Calculated properties

amorphous Si2N2O with 1.7 NH2, 3.4 OH and 3.4 NH per nm², reaction N-H* + Hf(NMe2)4 → N-Hf(NMe2)3* + HNMe2 (Hf(NMe2)4 = tetrakis(dimethylamido)hafnium) at a full inhibitor layer of (dimethylamino)trimethylsilane (bound by SiMe3(NMe2) + H* → SiC3H9* + C2H7N; 2.5 per nm²), 1.18 nm² cell; r2SCAN+rVV10 (remark: one patch of a glass that a learned potential made; the slab has a lower form); shorter reacting H-N distance at the transition state: 1.13 Å; longer reacting H-N distance at the transition state: 1.54 Å; shorter reacting Hf-N distance at the transition state: 2.25 Å; longer reacting Hf-N distance at the transition state: 3.07 Å